Calculations on Ag₂MgSiTe₄ (I4̄, #82) with r2SCAN meta-GGA yield a formation energy of -0.3 eV/atom.

With r2SCAN+rVV10, we obtain for PKU-5 (Al4B6O15) a formation energy of -2.9 eV/atom.